DFT results

Within DFT-PBEsol, the band of the antisymmetric Si-O stretch of O bonded to two Si (the lower in wavenumber of 2 such; one mode per cell) at the reacting site after the step O-H* + O-SiCl3* → (O)2SiCl2* + HCl (earlier: SiCl4 binds at O-H and loses Cl as HCl) on amorphous SiO2 with 4.1 OH per nm² (1.5 nm² cell) (remark: such values missed their lab check in r2SCAN+rVV10; one small patch, and a learned potential made the glass; the product may have lower forms) is found to have a harmonic normal-mode frequency of 946 1/cm. Within DFT-PBEsol, the band of the bend of GeH bonded to Ge and two Si (2 modes per cell) at the reacting site after the step Si2H6(g) → Si2H5* + H* (at two bonded surface atoms (bare Ge and bare Ge)) on otherwise hydrogen-terminated Si(110) surface (computational cell 1.3 nm² in area) (remark: the product may have lower forms) is found to have a harmonic freq. (intensity-weighted avg.) of 547 1/cm. B on C's site next to interstitial C in 4H-SiC [P63mc] (4H polytype, charge -1, Cs symmetry, local vibrational mode: the 2nd highest of 3 found about its light atoms) was studied in DFT-r2SCAN, where its mode frequency (harmonic) equals 1070 1/cm and its ω_harm (¹²C → ¹³C at the defect's C) equals 1041 1/cm. The B_{Si}–C_{N} pair in beta-Si3N4 [P6_3/m] (charge +2, C1 symmetry, local vibrational mode: the 2nd highest of 3) was studied in HSE06 at r2SCAN's lattice, where its mode frequency (harmonic) equals 1211 1/cm. N on O's site next to a vacancy of In in InGaZnO4 [P2/m] (Ga and Zn ordered in rows, charge +4, C1 symmetry, local vibrational mode: the 3rd highest of 5, mainly a stretch of O-N) was studied in RPBE at r2SCAN's lattice (remark: its lab check passed, but had no case like this; the structure may be metastable in r2SCAN), where its mode frequency (harmonic) equals 992 1/cm. A loss peak (mostly the O-H stretch of OH bonded to two Hf) in the infrared difference spectrum (after less before, reacting groups only, field normal to the surface, 20 cm-1 line width) of the step O-H* + HfCl4 → O-HfCl3* + HCl on hydroxylated m-HfO2(001) with 7.6 bridging OH/nm² (computational cell 1.1 nm² in area) was studied in r2SCAN+rVV10 (remark: such values missed their lab check in r2SCAN+rVV10; the product may have lower forms), where its harmonic normal-mode frequency equals 3817 1/cm.